When the (010) surface of AuCu3Sn4 (C2/m) (6.3 Å film) is calculated with DFT-PBEsol, the mean distance to the nearest neighbour is 2.588 Å, the distance between the film's outermost nuclei is 4.307 Å and the shortest distance between two atoms is 2.473 Å.

We ran DFT-PBEsol on V_N⁰ (site 2 of 2) in δ-molybdenum mononitride (P6₃mc, hexagonal) (32-atom supercell, N-rich conditions) (remark: doubtful: it includes the strain energy of another functional's geometry) and found that its defect formation energy is 2.76 eV.

When the (1 0 0) facet of GaAl₄As₅ (I4̄, tetragonal) (film thickness 18.0 Å) is calculated with DFT-PBEsol, the ionization potential is 4.99 eV.

When TiNbCo4 (F-43m) is calculated with LAK, the density of states within about 0.4 eV of the Fermi level is 1.260 states/eV per atom.

We ran DFT-PBE on Ta_Al⁰ (site 2 of 2) in D022 tantalum trialuminide (I4/mmm, tetragonal) (36-atom supercell) and found that its density of states within about 0.4 eV of the Fermi level is 0.283 states/eV per atom.

We ran DFT (LDA) on Ni substituting for Ti in cubic SrTiO3 (Pm-3m) (1 in 8) and found that its substitution energy is 8.15 eV.

We ran DFT-PBEsol on Hᵢ⁰ in YTiGe (P4/nmm, tetragonal) (24-atom supercell) and found that its largest shift of a host atom is 0.076 Å.

When an isolated sheet of 2H-tin disulfide (P3̄m1, trigonal) (number of layers: 1) is calculated with r2SCAN+D3(BJ)-ATM, the cleavage energy is 0.22 J/m².